{"formula": "MgTiCu4", "sg": "P4/mmm", "case": "neutral Ti vacancy, 24-atom cell", "xc": "PBEsol+DMFT", "maximum long-time d-shell magnetic moment in the paramagnetic phase [Bohr magnetons]": 0.567, "largest instantaneous d-shell magnetic moment [Bohr magnetons]": 1.716}
{"formula": "CuZn₂Al", "sg": "I4/mmm", "case": "neutral copper antisite on the aluminum site (Cu_{Al}), 36-atom simulation cell, with respect to the elemental phases", "xc": "r2SCAN", "energy of formation [eV]": -0.26}
{"formula": "Fe₂PtNi₉", "sg": "Cmmm", "xc": "SevenNet-l3i5 (machine-learned potential)", "volume [Å3/atom]": 11.3}
{"formula": "Sr₄Te₃", "sg": "R-3m", "xc": "PBEsol", "volume [Å3/atom]": 39.5}
{"formula": "FeCoGaSi", "sg": "F-43m", "case": "(110)-oriented surface, 3.9 Å thick layer", "xc": "HSE06", "total magnetic moment per atom [μ_B/atom]": 1.00}
{"formula": "DyCo₂Si₂", "sg": "I4/mmm", "xc": "PBEsol", "N(E) within ~0.2 eV of EF [states/eV per atom]": 1.446, "spin polarization around the Fermi energy [%]": -59.46, "maximum atom-resolved spin moment [Bohr magnetons]": 4.787}
{"formula": "Nb₂CuSi₂", "sg": "Immm", "case": "(100)-oriented surface, 12.8 Å thick layer", "xc": "r2SCAN", "mean distance to the closest neighbouring atom [Å]": 2.441, "extent of the slab's atomic coordinates along the surface normal [Å]": 11.26, "separation of the closest pair of atoms [Å]": 2.296}
{"formula": "purple plague (AuAl2)", "sg": "Fm-3m", "case": "Rh substituting for Al, 1 in 32", "xc": "r2SCAN+SOC", "remark": "doubtful: it includes the strain energy of another functional's geometry", "ΔE_sub [eV]": 1.11}
{"formula": "CdBi₂", "sg": "I4₁22", "case": "gallium substitutional on cadmium (Ga_{Cd}), site fraction 1/8", "xc": "r2SCAN+SOC", "N(E) within ~0.4 eV of EF [states/eV per atom]": 0.219}
{"formula": "Ge₃Si₇", "sg": "I-4m2", "case": "neutral vacant silicon site (Va_{Si}) (site 4 of 4), Si-rich case, periodic cell with 50 atoms", "xc": "r2SCAN", "energy of formation [eV]": 3.10}
{"formula": "Pd₃Ni₃Ag₂Sn₄", "sg": "P2/m", "case": "neutral vacant silver site (Va_{Ag}) (site 2 of 2), 24-atom host supercell", "xc": "HISS", "N(E) within ~0.4 eV of EF [states/eV per atom]": 0.251}
{"formula": "FeSb2O6", "sg": "P42/mnm", "xc": "r2SCAN", "N(E) within ~0.4 eV of EF [states/eV per atom]": 0.149, "spin polarization around the Fermi energy [%]": -81.02, "maximum atom-resolved spin moment [Bohr magnetons]": 3.673}
{"formula": "RbNdO2", "sg": "R-3m", "xc": "mBEEF", "maximum atom-resolved spin moment [Bohr magnetons]": 2.717}
{"formula": "NbRh", "sg": "Pmma", "case": "indium substitutional on rhodium (In_{Rh}) (site 1 of 2), site fraction 1/12", "xc": "r2SCAN", "cell length a [Å]": 13.76, "cell parameter along the b axis [Å]": 2.842, "unit cell dimension c [Å]": 4.872, "doped-site bond distance d_avg, averaged over the 12 nearest neighbours [Å]": 2.859, "atomic volume change ΔΩ/Ω0 [%]": 1.536}
{"formula": "VNbO₄", "sg": "P-42₁m", "xc": "PET-OMat-S (machine-learned potential)", "remark": "without LO-TO splitting", "ω_max(Γ) [cm^-1]": 784}
{"formula": "tetragonal silver indium diselenide", "case": "vanadium substitutional on indium, site fraction 1/8", "xc": "r2SCAN+D3(BJ)", "remark": "doubtful: it includes the strain energy of another functional's geometry", "ΔE_sub [eV]": 0.06}
{"formula": "Ge₂Si₃C₃", "sg": "Pm", "case": "nitrogen substitutional on carbon (N_{C}) (site 1 of 3), site fraction 1/12", "xc": "r2SCAN", "ΔE_sub [eV]": 0.44}
{"formula": "Sc3Co2In4", "sg": "P-6", "case": "Rh substituting for Co (6-fold site), 1 in 6", "xc": "HSE06", "N(E) within ~0.4 eV of EF [states/eV per atom]": 0.328, "spin polarization around the Fermi energy [%]": 0.94, "total spin moment per cell [Bohr magnetons]": 1.319, "maximum atom-resolved spin moment [Bohr magnetons]": 1.368}
{"formula": "Ni3AuSn2Sb", "sg": "P1", "xc": "BLYP", "N(E) within ~0.4 eV of EF [states/eV per atom]": 0.485}
{"formula": "HfGeO4", "sg": "P-421m", "case": "(100) surface, 11.6 Å film", "xc": "MACE-MPA-0 (machine-learned potential)", "surface energy γ [J/m^2]": 0.87}
{"formula": "V₂MoFe", "sg": "P4/mmm", "case": "neutral carbon in an interstitial position (Cᵢ), 32-atom simulation cell, with respect to the elemental phases", "xc": "BEEF-vdW", "remark": "doubtful: it includes the strain energy of another functional's geometry", "energy of formation [eV]": -0.28}
{"formula": "manganese mononitride (MnN)", "sg": "I4/m", "case": "(110)-oriented surface, 15.8 Å thick layer", "xc": "LDA", "N(E) within ~0.2 eV of EF [states/eV per atom]": 0.730}
{"formula": "U₂Ir₂Sn", "sg": "P4/mbm", "case": "neutral vacant uranium site (Va_{U}), 30-atom simulation cell, with respect to the elemental phases", "xc": "MACE-MPA-0 (machine-learned potential)", "energy of formation [eV]": 2.39}
{"formula": "MgP₂", "sg": "P4₃2₁2", "case": "antimony substitutional on phosphorus (Sb_{P}) (site 1 of 2), site fraction 1/32", "xc": "mTASK", "theoretical width of the largest electronic gap close to EF [eV]": 2.276, "theoretical energy gap between occupied and unoccupied states [eV]": 2.276}
{"formula": "VPt₃S₄Se₄", "case": "atomically thin sheet", "xc": "r2SCAN", "remark": "doubtful", "conduction band minimum below the vacuum level [eV]": 5.29}
{"formula": "Hg₂STe", "sg": "I-42d", "case": "(110)-oriented surface, 4.4 Å thick layer", "xc": "PBEsol", "conduction band minimum below the vacuum level [eV]": 3.96}
{"formula": "Ba₂TiNbO₆", "sg": "Fm-3m", "case": "platinum substitutional on titanium (Pt_{Ti}), site fraction 1/4", "xc": "PBEsol", "remark": "doubtful", "N(E) within ~0.4 eV of EF [states/eV per atom]": 0.213}
{"formula": "CdAl₂SnO₆", "sg": "P-3m1", "case": "neutral vacant oxygen site (Va_{O}) (next to 1 Al), 30-atom host supercell", "xc": "r2SCAN+D3(BJ)", "average outward relaxation of the first-neighbor shell around the defect [Å]": 0.636, "max. displacement of host atoms [Å]": 0.686}
{"formula": "LaPSe", "sg": "Pnma", "xc": "PET-OMAD-S+D3(BJ) (machine-learned potential)", "GH [GPa]": 24.77, "Young's modulus (Voigt–Reuss–Hill average) [GPa]": 64.27, "maximum zone-centre phonon frequency ω_max of the modelled cell [cm^-1]": 406.2, "VRH Poisson's ratio": 0.297, "longitudinal acoustic velocity (polycrystalline average) [km/s]": 3.808, "polycrystalline transverse sound velocity [km/s]": 2.046}
{"formula": "K2LiRhF6", "sg": "Fm-3m", "xc": "PBEsol", "volume [Å3/atom]": 12.9}
{"formula": "WMo₃STe₇", "sg": "Cm", "case": "neutral vacant tellurium site (Va_{Te}) (site 3 of 7), 24-atom simulation cell, with respect to the elemental phases", "xc": "HSE06", "remark": "doubtful: it includes the strain energy of another functional's geometry", "energy of formation [eV]": 3.19}
{"formula": "L21 MnCo₂Si", "case": "niobium substitutional on silicon (Nb_{Si}), site fraction 1/8", "xc": "r2SCAN+rVV10", "N(E) within ~0.4 eV of EF [states/eV per atom]": 0.299, "spin polarization around the Fermi energy [%]": 86.82, "total spin moment per cell [Bohr magnetons]": 41, "maximum atom-resolved spin moment [Bohr magnetons]": 3.250}